First-principles data

## intermetallic CaCu2Sn (Fm-3m), (110) surface plane
r²SCAN results
work function: 2.8 eV

## La5Sn3Se (P63/mcm), (10-10) surface
r²SCAN+rVV10 results
work function: 4.0 eV

## intermetallic LaCo2Al9 (P6/mmm), (10-10) surface plane, ISPIN = 1
PBEsol results
work function: 3.9 eV

## Ti2PSe2 (P6_3/mmc), (0001) surface plane
r²SCAN results
work function: 5.5 eV

## intermetallic GdMgSn (I4/mmm), (001) surface plane
r²SCAN results
work function: 3.1 eV

## calcium scandium indium sulfide (Ca3Sc8In3S16) (R-3m), (0001) surface plane
r²SCAN results
work function: 3.5 eV

## Cu3Sn (P63/mmc), (30-31) surface
r²SCAN results
work function: 4.5 eV

## intermetallic La3Mg3Ni2Al (P-62m), (10-10) surface plane, ISPIN = 1
PBEsol results
work function: 2.8 eV